DFT (PBE) gives TlCrS2 (thallium chromium sulfide) [Cm] a ΔEf of -0.6 eV per atom.
r²SCAN+rVV10 gives Li5 N1 S1 [P-6m2] a ΔEf of -0.8 eV per atom.